Calculated properties

r²SCAN run on CsGdO₂ (space group #166) finished: nearest neighbours (Gd–O) = 2.37 Å, nearest neighbours (Cs–O) = 3.09 Å
r²SCAN run on MgTiPd₂Bi₂ (space group #122) finished: quadrupole coupling size (Ti) = 2.49 MHz, highest NQR line (Ti) = 0.533 MHz, field gradient Vzz (Bi) = -9.90 ×10²¹ V/m², field gradient's asymmetry (Bi) = 0.49, quadrupole coupling size (Bi) = 101 MHz, highest NQR line (Bi) = 16.5 MHz
r2SCAN + spin-orbit coupling run on NaGaSiF₆ (space group #149) finished: r2SCAN gap with the coupling = 5.36 eV
r²SCAN run on Ta4V9 (space group R-3m) finished: shear modulus = 50.3 GPa, Young's modulus = 139 GPa, Poisson ratio = 0.38, density = 10.1 g/cm³, hydrostatic bulk modulus = 196 GPa, universal anisotropy index = 0.05